First-principles data

1. Ba2Ti3Se8 [C2/m], (110) surface, 6.6 Å film: HSE06 computed smallest direct gap 1.455 eV
2. Mo2Te2SeS, sheet: PBEsol energy of mixing from Mo2SeS3 and Mo2Te3Se as such sheets 3.005 meV/atom